Computed values

We ran r²SCAN on La2InN in Cmcm and found that its mean interband ε″ (800–2500 nm) is 22.
We ran r²SCAN on YNbB3 in P21/m and found that its mean interband ε″ (800–2500 nm) is 30.